DFT results

LiMgNbO<sub>6</sub>Ti (R3) / r2SCANh (remark: without LO-TO splitting) / highest-frequency Γ mode without LO–TO splitting: 795 cm^-1
N<sub>32</sub>TiZn<sub>16</sub>Zr<sub>15</sub> (P1) / r²SCAN (remark: without LO-TO splitting) / highest-frequency Γ mode without LO–TO splitting: 760 cm^-1
Ge<sub>4</sub>O<sub>18</sub>Si<sub>5</sub> (C2/c) / r²SCAN (remark: without LO-TO splitting) / highest-frequency Γ mode without LO–TO splitting: 1206 cm^-1
TlLuAu2Br6 (P1) / HSEsol (remark: without LO-TO splitting) / highest-frequency Γ mode without LO–TO splitting: 244 cm^-1